1. amorphous InGaZnO₄, O atom (bonded to 1 In, 1 Ga and 1 Zn; to 1 In, 1 Ga and 2 Zn without the defect; 3.67 Å from the defect) at an O vacancy (charge +2; the missing O was bonded to 1 In, 1 Ga and 1 Zn; nearest metals In at 2.2 Å, Ga at 2.4 Å, Zn at 2.7 Å, Zn at 2.8 Å and In at 3.2 Å): HSE06 on r2SCAN geometries (remark: such values missed their lab check; a learned potential made the glass) quadrupole coupling C_Q of ¹⁷O 5.39 MHz